Calculated properties

amorphous In-Ga oxide (In:Ga = 1:2), O atom (of those within 4 Å) whose 1s level changes most at an O vacancy holding one H (charge +1) | r²SCAN ΔSCF (remark: not checked against measurements; a learned potential made the glass; without the cell's charged background, about 0.2 eV higher per unit of positive charge; some sites aren't minima in HSE06; some sites include a lasting rearrangement of the glass) | O 1s core-level shift (CLS) averaged over 24 sites and referenced to the mean O binding energy in the defect-free film 0.26 eV | ΔBE(O 1s) relative to the O mean in the defect-free film (min of 24 sites) -0.99 eV | highest O 1s core-level shift among 24 sites, relative to the mean O 1s binding energy of the defect-free film 1.06 eV | avg. ΔBE(O 1s) (6 sites bonded to 3 Ga, vs. mean O BE of the defect-free film) 0.48 eV | average O 1s BE shift for the 3 sites with 2 In and 1 Ga nearest neighbors (vs. the O mean in the defect-free film) -0.24 eV | average O 1s BE shift for the 3 sites with 2 In and 2 Ga nearest neighbors (vs. the O mean in the defect-free film) 0.26 eV